Within ωB97X-D3(BJ), gaseous V(O)H2 (name: dihydridooxovanadium) is found to have a V-O distance of 1.545 Å, a V-H distance (center to ligand) of 1.649 Å, a H-V-H angle of 105 degrees and a H-V-O angle of 107 degrees.